Compound & System & Method & Remark & Molecular layer thickness, taken as the vertical distance from the uncoated surface's top atom to the layer's top atom, H not counted [Å] \\
\hline
adsorbate-free TiN(100) & ordered monolayer of the carboxylic acid C12H22O2 (R-COOH → RCOO* + ½ H2, R = undec-10-enyl), Γ = 3.2 molecules nm⁻², 2/cell & rev-vdW-DF2 & this kind of calculation missed its lab check & 11.1 \\
adsorbate-free AlN(10-10) & ordered monolayer of the carboxylic acid C5H10O2 (R-COOH → RCOO* + H*, R = butyl, H* on a surface anion), Γ = 4.32 molecules nm⁻², 2/cell & rev-vdW-DF2 & this kind of calculation missed its lab check & 7.0 \\
adsorbate-free α-Al$_2$O$_3$(1-102) & ordered monolayer of the carboxylic acid C13H26O2 (R-COOH → RCOO* + H*, R = dodecyl, H* on a surface anion), Γ = 2.74 molecules nm⁻², 2/cell & rev-vdW-DF2 & this kind of calculation missed its lab check & 9.6 \\
unmodified rhenium (0001) & ordered monolayer of the phosphonic acid C6H7O3P (R-PO(OH)2 → RPO3H* + ½ H2, R = phenyl), Γ = 3.81 molecules nm⁻², 2/cell & rev-vdW-DF2 & this kind of calculation missed its lab check & 7.3 \\
adsorbate-free rutile-type SnO$_2$(110) & ordered monolayer of the phosphonic acid C10H6F17O3P (R-PO(OH)2 → RPO3H* + H*, R = 1H,1H,2H,2H-perfluorodecyl, H* on a surface anion), Γ = 1.86 molecules nm⁻², 2/cell & rev-vdW-DF2 & this kind of calculation missed its lab check; sensitive to the slab's thickness; protons moved, so the layer isn't quite the equation's product & 9.2 \\
unmodified copper (110) & ordered monolayer of the thiol C10H5F17S (R-SH → RS* + ½ H2, R = 1H,1H,2H,2H-perfluorodecyl), Γ = 3.72 molecules nm⁻², 2/cell & rev-vdW-DF2 & this kind of calculation missed its lab check; without the metal adatoms that real thiolates bind & 14.4 \\
unmodified platinum (111) & ordered monolayer of the phosphonic acid C12H27O3P (R-PO(OH)2 → RPO3* + H2, R = dodecyl), Γ = 3.75 molecules nm⁻², 1/cell & rev-vdW-DF2 & this kind of calculation missed its lab check & 13.5 \\
adsorbate-free RuO$_2$(110) & ordered monolayer of the alcohol C4H10O (R-OH → RO* + H*, R = butyl, H* on a surface anion), Γ = 3.4 molecules nm⁻², 2/cell & rev-vdW-DF2 & this kind of calculation missed its lab check; r2SCAN+rVV10's magnetism here may be an artefact; without spin, though the layer may be magnetic & 3.7 \\
unmodified aluminum (111) & ordered monolayer of the thiol C12H23F3S (R-SH → RS* + ½ H2, R = 12,12,12-trifluorododecyl), Γ = 4.84 molecules nm⁻², 1/cell & rev-vdW-DF2 & this kind of calculation missed its lab check & 16.1 \\
unmodified nickel (111) & ordered monolayer of the phosphonic acid C10H6F17O3P (R-PO(OH)2 → RPO3H* + ½ H2, R = 1H,1H,2H,2H-perfluorodecyl), Γ = 2.75 molecules nm⁻², 1/cell & rev-vdW-DF2 & this kind of calculation missed its lab check & 13.2 \\
bare Ag(111) & ordered monolayer of the carboxylic acid C7HF5O2 (R-COOH → RCOO* + ½ H2, R = pentafluorophenyl), 3.97 molecules per nm², 2 per cell & rev-vdW-DF2 & this kind of calculation missed its lab check & 7.9 \\
bare β-Ga$_2$O$_3$(010) & ordered monolayer of the carboxylic acid C13H26O2 (R-COOH → RCOO* + H*, R = dodecyl, H* on a surface anion), Γ = 4.37 molecules nm⁻², 3/cell & rev-vdW-DF2 & this kind of calculation missed its lab check & 14.0 \\